Within PBEsol, Li₂GeSe₃ in Imm2 is found to have a hole mass (harmonic mean over directions) of 0.899 m_e.